At the r²SCAN level, Cu₂MgHfO₄ (copper magnesium hafnium oxide) [P2/m] shows a shear modulus μ of 49 GPa and a Young's modulus of 132 GPa.
At the r2SCAN+rVV10 level, Na₃AuGe₅ (sodium gold germanide) [P6̄2m] shows a shear modulus μ of 27 GPa and a Young's modulus of 69 GPa.
According to r2SCAN+rVV10, AlPS₄ [P4̄2c] has a shear modulus μ of 11 GPa and a Young's modulus of 28 GPa.
According to r2SCAN+rVV10, Bi₂Cr₃O₁₂ (bismuth chromium oxide) [C2/c] has a shear modulus μ of 28 GPa and a Young's modulus of 74 GPa.
At the r2SCAN+rVV10 level, AlBeZnAgTe₄ [P222] shows a shear modulus μ of 23 GPa and a Young's modulus of 60 GPa.
According to r2SCAN+rVV10, In₂V₃Cl₈ (indium vanadium chloride) [P6₃/mmc] has a shear modulus μ of 11 GPa and a Young's modulus of 28 GPa.
At the r²SCAN level, Rb₃V₅O₁₄ (rubidium vanadium oxide) [P31m] shows a shear modulus μ of 22 GPa and a Young's modulus of 56 GPa.
According to r²SCAN, Sn₈AlBePd₃₉Sc₇ [Imm2] has a shear modulus μ of 54 GPa and a Young's modulus of 143 GPa.
According to r²SCAN, WIrAl intermetallic [F4̄3m] has a shear modulus μ of 97 GPa and a Young's modulus of 254 GPa.
According to r²SCAN, ZrTaS [P4/nmm] has a shear modulus μ of 64 GPa and a Young's modulus of 163 GPa.
According to r2SCAN+U, LiCaMnV₂P₃O₁₂ [Cc] has a shear modulus μ of 47 GPa and a Young's modulus of 124 GPa.
According to r²SCAN, AlZr2SiSe2 [P-4m2] has a shear modulus μ of 76 GPa and a Young's modulus of 185 GPa.
At the r²SCAN level, Ta₈C₇ (tantalum carbide) [P3̄m1] shows a shear modulus μ of 207 GPa and a Young's modulus of 510 GPa.
At the r²SCAN level, Li₇GaNb₈O₁₆ (lithium gallium niobium oxide) [P3̄m1] shows a shear modulus μ of 88 GPa and a Young's modulus of 222 GPa.
At the r2SCAN+rVV10 level, Rb₂Sb₃ (rubidium antimonide) [Fmmm] shows a shear modulus μ of 6 GPa and a Young's modulus of 16 GPa.
At the r2SCAN+rVV10 level, BiCu6Mg4SbO12 [P-31m] shows a shear modulus μ of 49 GPa and a Young's modulus of 131 GPa.